Computed values

TaVFe (space group No. 74) | r²SCAN | net spin moment 0.5 μB per atom
MnPdZn₂ (space group No. 139) | r²SCAN | average volume per atom 14 A^3/atom